Simulation summary

compound & space group & system & method & remark & mean electron mass [electron masses] \\
\hline
CuAl2AsSe2 & I-4m2 & - & PBEsol & - & 0.13 \\
CsClF2 & C2/m & - & PBEsol+D3 & - & 1.48 \\
Ti2Pd2GaBi & I-42d & - & r2SCAN+D3(BJ) & - & 0.87 \\
Al2MoO6 & P42/mnm & - & PBEsol+U & - & 0.98 \\
Ga2TeSe & C2/m & nanosheet, 1L & rVV10 & - & 0.16 \\
HfPt2S2Se4 & C2/m & nanosheet, 1L & r2SCAN+D3(BJ) & - & 0.64 \\
Rb2SrZn2Se3S & Cm & - & LDA & - & 0.21 \\
MgLa2SiO6 & I4/m & - & PBEsol & - & 0.57 \\
PbMn2I6 & C2/m & - & rVV10 & - & 1.58 \\
Cs2K2OsO4 & C2/m & - & r2SCAN & - & 2.15 \\
BeZnSiGeAs4 & C2 & - & PBEsol & - & 0.33 \\
Hg2Zn8S2Te7Se & C2 & - & PBEsol & - & 0.06 \\
ScOCl & Pmmn & nanosheet, 3 monolayers & r2SCAN+D3(BJ) & - & 1.25 \\
Hf3ZrSe8 & P1 & - & LAK & - & 0.79 \\
MgAg2SiS4 & I-42m & - & HSE06 & - & 0.25 \\
Cs2Ga2As2O & C2/m & - & PBEsol & - & 0.27 \\
NaCa3Bi2H & Immm & - & PBEsol & - & 0.54 \\
Zn3SiGe2P6 & C2 & - & MN12-SX & - & 0.20 \\
Al4PAs2Sb & I-42m & - & PBEsol & - & 0.23 \\
Sb2OS2 & Cmc21 & - & rSCAN & - & 0.27 \\
KCdSbCl6 & P312 & - & N12 & - & 1.32 \\
MgAl2Se4 & R-3m & nanosheet, 1L & LDA & - & 0.17 \\
ZnCd7SeTe7 & Pmm2 & - & LDA & - & 0.04 \\
Pb5CdS6 & C2/m & - & r2SCAN & doubtful & 0.22 \\
Sr4BiBr5 & C2/m & - & r2SCAN+D4 & - & 0.37 \\
LiLuTe2 & R-3m & - & r2SCAN+SOC & - & 0.39 \\
Sc2SiGeO7 & P21 & - & HLE16 & doubtful & 4.59 \\
Ga4Si2TeSe & I-4 & - & PBEsol & - & 0.17 \\
BeCdHgTe3 & Cm & - & r2SCAN-L & - & 0.10 \\
Al3Ga3NP3As2 & Pm & - & r2SCAN & - & 0.15 \\
KMg3CdP3 & Pmm2 & - & LDA & - & 0.37 \\
HfSi6C7 & Imm2 & - & GFN1-xTB (tight binding) & - & 0.82 \\